Calculated properties

Calculations on a (101)-oriented KH4F5 surface [I41/a] with r2SCAN+rVV10 yield a specific surface energy of 0.21 J/m2.
With r2SCAN+rVV10, we obtain for a (103)-oriented intermetallic BaNiSn3 surface [I4mm] (treated as non-magnetic) a specific surface energy of 0.89 J/m2.
With r2SCAN+rVV10, we obtain for the (001) surface of YbPt2Pb [Pmma] a specific surface energy of 0.66 J/m2.
With r2SCAN+rVV10, we obtain for a (001)-oriented LaTeCl surface [Pmmn] a specific surface energy of 0.10 J/m2.
With r2SCAN+rVV10, we obtain for a (001)-oriented intermetallic Hf5Pt4Bi surface [Pmmn] a specific surface energy of 0.27 J/m2.
Calculations on the (001) surface of BaPtCd [Pnma] with r2SCAN meta-GGA yield a specific surface energy of 0.65 J/m2.
Calculations on the (001) facet of cesium yttrium nickel arsenide (CsYNi4As4) [P4/mmm] (treated as non-magnetic) with r2SCAN meta-GGA yield a specific surface energy of 0.33 J/m2.
With r2SCAN meta-GGA, we obtain for a (010)-oriented intermetallic Er2Pt surface [Pnma] a specific surface energy of 1.21 J/m2.
Calculations on the (11-2) surface of SrAuN [C2/m] with r2SCAN+rVV10 yield a specific surface energy of 0.58 J/m2.
With r2SCAN+rVV10, we obtain for the (11-20) facet of iridium boride (IrB) [P-6m2] a specific surface energy of 2.72 J/m2.
Calculations on a (221)-oriented intermetallic RhCuGa2 surface [Cmme] with r2SCAN meta-GGA yield a specific surface energy of 1.39 J/m2.
Calculations on a (110)-oriented intermetallic YPaRu2 surface [Fm-3m] with r2SCAN meta-GGA yield a specific surface energy of 1.17 J/m2.
With r2SCAN meta-GGA, we obtain for the (01-15) facet of yttrium tungsten nitride (YWN3) [R3c] a specific surface energy of 1.60 J/m2.
With r2SCAN+rVV10, we obtain for the (001) surface of Li2Hf4Tc3 [I4/mmm] a specific surface energy of 0.52 J/m2.
Calculations on the (10-14) facet of silver tantalum oxide (AgTaO3) [R-3c] with r2SCAN+rVV10 yield a specific surface energy of 1.28 J/m2.
With r2SCAN+rVV10, we obtain for the (211) facet of cesium niobium oxide (CsNbO3) [I4/mmm] (remark: perhaps lowered by a distortion) a specific surface energy of 0.41 J/m2.
With r2SCAN meta-GGA, we obtain for the (0001) surface of NaAc4AsTe4 [R-3m] (another cut) a specific surface energy of 0.45 J/m2.
Calculations on the (103) facet of potassium nickel arsenide (KNi2As2) [I4/mmm] (treated as non-magnetic) with DFT (PBE) (remark: perhaps lowered by a distortion) yield a specific surface energy of 0.45 J/m2.
Calculations on the (100) facet of barium iridium tantalum oxide (Ba2IrTaO6) [Fm-3m] with r2SCAN meta-GGA yield a specific surface energy of 1.39 J/m2.
Calculations on a (110)-oriented AcB4O6N surface [Pmn21] with r2SCAN meta-GGA yield a specific surface energy of 0.98 J/m2.
With r2SCAN+rVV10, we obtain for the (001) facet of cesium ruthenium phosphide (CsRu2P2) [Amm2] (alt. termination) a specific surface energy of 0.58 J/m2.
Calculations on a (001)-oriented intermetallic RuIr surface [Pmma] with r2SCAN meta-GGA yield a specific surface energy of 2.98 J/m2.
Calculations on a (0001)-oriented intermetallic CsAu2Sn2 surface [P-3m1] with r2SCAN meta-GGA yield a specific surface energy of 0.18 J/m2.
With r2SCAN+rVV10, we obtain for a (211)-oriented intermetallic LaRh surface [Pm-3m] a specific surface energy of 1.04 J/m2.
Calculations on the (011) facet of scandium sulfide (ScS2) [Immm] with DFT (PBE) yield a specific surface energy of 0.19 J/m2.
With r2SCAN+rVV10, we obtain for the (110) facet of thallium lead chloride (TlPb2Cl7) [C2/m] (remark: perhaps lowered by a distortion) a specific surface energy of 0.22 J/m2.
Calculations on the (10-10) facet of iridium tin boride (Ir6Sn5B2) [P-62m] with r2SCAN meta-GGA yield a specific surface energy of 1.26 J/m2.
With r2SCAN meta-GGA, we obtain for the (120) facet of strontium palladium phosphide (SrPdP) [P21/c] a specific surface energy of 0.79 J/m2.
With r2SCAN+rVV10, we obtain for a (110)-oriented intermetallic InPb3 surface [Pm-3m] a specific surface energy of 0.51 J/m2.
With r2SCAN+rVV10, we obtain for the (100) facet of thallium aluminum fluoride (Tl2AlF5) [P4/mmm] a specific surface energy of 0.18 J/m2.
With r2SCAN+rVV10, we obtain for a (110)-oriented intermetallic Pt3In8 surface [Pm-3m] a specific surface energy of 1.03 J/m2.
Calculations on a (11-1)-oriented ZnBa2PN surface [C2/m] with r2SCAN+rVV10 yield a specific surface energy of 0.59 J/m2.